- Na2BaNiH8 (space group P-3m1): r²SCAN energy above the convex hull 26 meV/atom, atomization energy per atom 2.61 eV atom⁻¹, density 2.81 g/cm^3
- LiAcI4 (space group C2/m): r2SCAN+rVV10 hole effective mass mh* at 4° from [100] 0.58 m0, hole effective mass at 4 degrees from the direction perpendicular to the ab plane 3.7 m0, mh* along b 9.3 m0
- Ta2Au (space group I4/mmm): r²SCAN ΔHf -0.10 eV atom⁻¹
- ytterbium(II) bromide (YbBr2) (space group Pnnm): r2SCAN+rVV10 B/G 2.17, P-wave velocity VP 2.74 km s⁻¹, shear-wave speed cs 1.47 km s⁻¹, average sound velocity 1.64 km s⁻¹, Debye temp. 154 K, κph,min 0.32 W/m-K
- SrCaSn(PO4)2 (space group P2_1/m): r²SCAN elastic constant C44 6.6 GPa, elastic constant C55 4.3 GPa, elastic constant C66 23.5 GPa, elastic constant C15 0.3 GPa, elastic constant C25 2.4 GPa, elastic constant C35 7.1 GPa
- Li4AgCl5 (space group P3m1): r2SCAN with spin–orbit coupling spin splitting of the valence band 5 meV, valence-band spin-splitting constant 0.10 eV Å, spin splitting of the conduction band 0.00 meV
- ZrTe4 (space group P4/mcc): HSE06 theoretical fundamental gap including spin–orbit effects 0.00 eV
- RuI2Br (space group Ama2): r2SCAN+rVV10 V/N 31.0 Å^3/atom
- InPuO4(OH)2 (space group P-1): r²SCAN electron effective mass m* 8.80 m0
- AgIn4SbSe8 (space group R3m): r2SCAN+rVV10 average net Bader charge per Ag atom 0.36 e, average net Bader charge per In atom 1.23 e, average net Bader charge per Sb atom 1.07 e, average net Bader charge per Se atom -0.80 e
- TiMnSi2 (space group Immm): r²SCAN mean Bader atomic volume of titanium 9.9 Å3, mean Bader atomic volume of manganese 11.6 Å3, mean Bader atomic volume of silicon 15.4 Å3
- CoCrO4·H2O (space group C2/c): r2SCAN+U electron effective mass m* 3.70 m0